DFT results

When ZnO (F-43m) is measured, the band gap is 3.27 eV (zinc blende). When B3 ZnO is calculated with r2SCAN+rVV10, the calculated electronic band gap is 1.08 eV.
We ran DFT-r2SCAN on F4 K1 La1 [I4_1/amd] and found that its atomic volume is 17.0 Å³/atom.
We ran r2SCAN+rVV10 on La2NiI [P63/mmc] and found that its mass density is 6.25 g/cm³, its cohesive energy is 4.52 eV atom⁻¹ and its DOS at E_F is 0.79 per eV per atom.
We ran DFT-r2SCAN on As1 Si2 Te1 Zr2 [I4/mmm] and found that its E_f is -0.85 eV atom⁻¹.
We ran DFT-r2SCAN on HgBe14S15 [I-4] and found that its E_f is -1.13 eV atom⁻¹.
We ran PBE+U on Pd(100)|NiO|NiO|MgO at +2% strain and found that its work function W is 3.47 eV, its ΔE_ord is 79.0 meV and its interfacial separation energy is 0.844 J m⁻².
When Sr2ScTaO6 [P21/c] is calculated with DFT-r2SCAN, the atomic volume is 13.1 Å³/atom.
We ran optB86b-vdW on Bi1 Br6 Sb1 [R3] and found that its mass density is 4.90 g/cm³ and its E_compound − E_competing phases is 0 meV atom⁻¹.
When antifluorite Ir2P is calculated with DFT-PBE, the E_f is -0.40 eV atom⁻¹.
As measured, CuFeS2 (I-42d) has a density of 4.18 g/cm³ (chalcopyrite, 298 K). When chalcopyrite CuFeS2 is calculated with r2SCAN+rVV10, the mass density is 4.29 g/cm³ and the cohesive energy is 4.33 eV atom⁻¹.
When Ba2ZnP2 [Ibam] is calculated with r2SCAN+rVV10, the net magnetic moment μ is 0.00 μB per atom.
When Hf1 Mg2 Nb6 O11 [P-3m1] is calculated with HSE06 with spin-orbit coupling, the HSE06 direct–fundamental gap difference including SOC is 0.00 eV and the decrease in the HSE06 bandgap on including SOC is 0.04 eV.
When Ca6GaAsO2 [Fm-3m] is calculated with DFT-r2SCAN, the mass density is 3.30 g/cm³, the E_compound − E_competing phases is 24 meV atom⁻¹, the cohesive energy is 4.14 eV atom⁻¹ and the DOS at E_F is 0.01 per eV per atom.
We ran DFT-r2SCAN on the rock-salt ThN (100) surface and found that its surface energy σ is 1.25 J m⁻².
We ran r2SCAN+rVV10 on the S1 Se3 W2 (001) surface [P2_1/m] and found that its surface energy σ is 0.19 J m⁻².
We ran DFT-r2SCAN on ScMg2Al20 [Amm2] and found that its atomic volume is 17.0 Å³/atom.